Simulation summary

With r2SCAN, of the electrons alone, at long wavelengths, we obtain for NaLiUO4 (Pnma) a n of 2.005 and a birefringence of 0.325.